crystal, case, method, remark, maximum total ionisation cross section by electron impact [Å²], electron energy at the peak of the ionisation cross section [eV]
gaseous GaH(NH2)2, name: diamidohydridogallium, binary-encounter-Bethe (BEB) theory on Hartree-Fock orbitals with an ωB97M-V threshold, not checked against measurements, 8.42, 78
gaseous InH2(NH2), name: amidodihydridoindium, binary-encounter-Bethe (BEB) theory on Hartree-Fock orbitals with an ωB97M-V threshold, not checked against measurements, 7.61, 75